Calculated properties

orthorhombic TiSi (titanium monosilicide) (Pnma), cleavage fracture on (001) planes, FeB structure type, lattice setting b < c < a; r2SCAN (remark: this method missed its lab check; leaves out plastic flow and lattice trapping); lowest mode-I Griffith critical stress intensity K_G among all crack-front directions 1.05 MPa m^0.5; Griffith K_Ic for the toughest crack-front direction 1.07 MPa m^0.5